Simulation summary

r2SCAN with spin–orbit coupling gives holes in SrGa2SiO6 [C2/c] a thermopower S with 1e+18 carriers/cm³ at 300 K of 618 uV/K, a thermopower S with 1e+19 carriers/cm³ at 300 K of 421 uV/K, a thermopower S with 1e+20 carriers/cm³ at 300 K of 229 uV/K and a thermopower S with 1e+21 carriers/cm³ at 300 K of 80 uV/K.
HSE06 with spin–orbit coupling gives electrons in Li5SbO5 [C2/m] a (S²σ/τ)_max at T = 300 K of 3.1 ×10¹⁰ W/(m K² s), a (S²σ/τ)_max at T = 600 K of 8.5 ×10¹⁰ W/(m K² s) and a (S²σ/τ)_max at T = 900 K of 15 ×10¹⁰ W/(m K² s).
DFT-r2SCAN predicts that Ca₂ZrSnO₆ [R3] (at 300 kelvin) has an intragrain lattice thermal conductivity along a for a grain size of 100 nm of 5.0 W/(m K), a single-grain lattice thermal conductivity κl (b axis, 100 nm grain) of 5.0 W/(m K) and a lattice thermal conductivity along the c axis within a single 100 nm grain of 4.6 W/(m K).
r2SCAN with spin–orbit coupling gives electrons in Ba3SrCa2Te6 [C2/m] a thermopower S with 1e+18 carriers/cm³ at 600 K of -578 uV/K, a thermopower S with 1e+19 carriers/cm³ at 600 K of -380 uV/K, a thermopower S with 1e+20 carriers/cm³ at 600 K of -192 uV/K and a thermopower S with 1e+21 carriers/cm³ at 600 K of -57 uV/K.
DFT-r2SCAN gives Sr₂AuN [Cmcm] an rms atomic displacement of strontium per Cartesian direction at 0 K of 0.042 angstrom, an rms atomic displacement of gold per Cartesian direction at 0 K of 0.045 angstrom and an rms atomic displacement of nitrogen per Cartesian direction at 0 K of 0.065 angstrom.
DFT-r2SCAN gives Sr₂PtSnO₆ [P2₁/c] a high-frequency dielectric constant of 5.82, an ionic permittivity of 8.59, an index of refraction (n) of 2.41, a n_max − n_min of 0.015, a reflectivity below the band gap of 0.171 and an electronic polarizability of 18.9 Å³ per formula unit.
r2SCAN with spin–orbit coupling predicts that electrons in Rb₂KBiF₆ [Fm-3m] (remark: The electrons are so heavy that they may hop rather than move in bands, which the calculation assumes) has a thermopower S with 1e+18 carriers/cm³ at 300 K of -777 uV/K, a thermopower S with 1e+19 carriers/cm³ at 300 K of -578 uV/K, a thermopower S with 1e+20 carriers/cm³ at 300 K of -380 uV/K and a thermopower S with 1e+21 carriers/cm³ at 300 K of -178 uV/K.
r2SCAN with spin–orbit coupling predicts that holes in Y₂AgF₇ [R-3m] (remark: The holes are so heavy that they may hop rather than move in bands, which the calculation assumes) has a thermopower S with 1e+18 carriers/cm³ at 300 K of 709 uV/K, a thermopower S with 1e+19 carriers/cm³ at 300 K of 511 uV/K, a thermopower S with 1e+20 carriers/cm³ at 300 K of 314 uV/K and a thermopower S with 1e+21 carriers/cm³ at 300 K of 134 uV/K.
r2SCAN+rVV10 and r2SCAN gives Mg3HgSe4 [P-43m] an elastic modulus c11 of 62.9 GPa, an elastic modulus c12 of 45.4 GPa and an elastic modulus c44 of 23.4 GPa.
r2SCAN+rVV10 predicts that Rb2S3 [Cmc21] (at 300 K) has a percentage ratio of third-order to harmonic forces under classical thermal sampling of 25, a percentage contribution of four-phonon processes to the scattering of heat-carrying phonons of 11 and a Wigner coherence term as a percentage of total κL of 13.
r2SCAN+U gives Pb2MnWO6 [Fm-3m] a V/N of 13.3 A^3/atom.
DFT-r2SCAN predicts that Si₇C [P-43m] (at 300 kelvin) has a percentage ratio of third-order to harmonic forces under classical thermal sampling of 14, a percentage contribution of four-phonon processes to the scattering of heat-carrying phonons of 5 and a Wigner coherence term as a percentage of total κL of 0.00.
HSE06 with spin–orbit coupling predicts that holes in Zn₂GeSiN₄ [P2₁] has a thermopower S with 1e+18 carriers/cm³ at 900 K of 848 uV/K, a thermopower S with 1e+19 carriers/cm³ at 900 K of 650 uV/K, a thermopower S with 1e+20 carriers/cm³ at 900 K of 452 uV/K and a thermopower S with 1e+21 carriers/cm³ at 900 K of 257 uV/K.
DFT-r2SCAN predicts that potassium hexafluoroplatinate (K₂PtF₆) [P-3m1] has a vibrational free energy F_vib at T = 50 K of 46 meV atom⁻¹, a vibrational free energy F_vib at T = 100 K of 43 meV atom⁻¹, a vibrational free energy F_vib at T = 200 K of 26 meV atom⁻¹, a vibrational free energy F_vib at T = 298 K of 0.0 meV atom⁻¹, a vibrational free energy F_vib at T = 600 K of -118 meV atom⁻¹ and a vibrational free energy F_vib at T = 1000 K of -333 meV atom⁻¹.
DFT-r2SCAN predicts that SrCuScSe₃ [Cmcm] has an average LO phonon energy of 28 meV.
r2SCAN with spin–orbit coupling predicts that electrons in MoSb2O6 [P-1] has a thermopower S with 1e+18 carriers/cm³ at 900 K of -666 uV/K, a thermopower S with 1e+19 carriers/cm³ at 900 K of -468 uV/K, a thermopower S with 1e+20 carriers/cm³ at 900 K of -270 uV/K and a thermopower S with 1e+21 carriers/cm³ at 900 K of -75 uV/K.
DFT-r2SCAN gives NaZnHP₂O₇ [P-1] an rms atomic displacement of sodium per Cartesian direction at 0 K of 0.075 angstrom, an rms atomic displacement of zinc per Cartesian direction at 0 K of 0.044 angstrom, an rms atomic displacement of hydrogen per Cartesian direction at 0 K of 0.121 angstrom, an rms atomic displacement of phosphorus per Cartesian direction at 0 K of 0.041 angstrom and an rms atomic displacement of oxygen per Cartesian direction at 0 K of 0.059 angstrom.
r2SCAN+rVV10 predicts that AgIn₂AsSe₂ [I-4m2] has an rms atomic displacement of silver per Cartesian direction at 298 K of 0.214 angstrom, an rms atomic displacement of indium per Cartesian direction at 298 K of 0.123 angstrom, an rms atomic displacement of arsenic per Cartesian direction at 298 K of 0.113 angstrom and an rms atomic displacement of selenium per Cartesian direction at 298 K of 0.141 angstrom.
Experimentally, NaLi2PO4 (Pnma) has a refractive index of 1.54 (nalipoite, single crystal, at 589 nm, middle principal value). DFT-r2SCAN gives nalipoite (NaLi₂PO₄) a high-frequency dielectric constant of 2.38, an ionic permittivity of 3.82, an index of refraction (n) of 1.54, a n_max − n_min of 0.007, a reflectivity below the band gap of 0.046 and an electronic polarizability of 6.30 Å³ per formula unit.
DFT-r2SCAN gives LuBiO₃ [R3c] (at 300 kelvin) a κ_lat of 3.5 W/(m K), a κL (isotopically pure) of 3.5 W/(m K), a lattice contribution to the thermal conductivity with 100 nm grains of 2.5 W/(m K), a thermal diffusivity of the lattice of 1.5 mm²/s, a ρc_v of 2.29 MJ/(m³ K) and a heat-capacity-weighted anharmonic linewidth (% of frequency) of 4.1.
r2SCAN+U gives NaFe₂(HPO₄)(PO₄) [P-1] (at 300 kelvin) an intragrain lattice thermal conductivity along a for a grain size of 100 nm of 1.2 W/(m K), a single-grain lattice thermal conductivity κl (b axis, 100 nm grain) of 1.0 W/(m K) and a lattice thermal conductivity along the c axis within a single 100 nm grain of 0.91 W/(m K).
DFT-r2SCAN gives InAl2F9 [P321] (at 600 K) a percentage ratio of third-order to harmonic forces under classical thermal sampling of 24, a percentage contribution of four-phonon processes to the scattering of heat-carrying phonons of 18 and a Wigner coherence term as a percentage of total κL of 34.
DFT-r2SCAN predicts that BaAg₂SiSeS₃ [P1] (remark: signs depend on the cell's orientation) has a piezoelectric charge coefficient d21 of -3.4 pC/N, a piezoelectric charge coefficient d22 of 2.4 pC/N, a piezoelectric charge coefficient d23 of 1.0 pC/N, a piezoelectric charge coefficient d24 of -3.2 pC/N, a piezoelectric charge coefficient d25 of -1.0 pC/N and a piezoelectric charge coefficient d26 of -0.6 pC/N.
DFT-HSE06 predicts that CrNb3(PO4)6 [R3] has a high-frequency dielectric constant of 3.16, an index of refraction (n) of 1.78, a n_max − n_min of 0.032, a reflectivity below the band gap of 0.078 and an electronic polarizability of 47.5 Å³ per formula unit.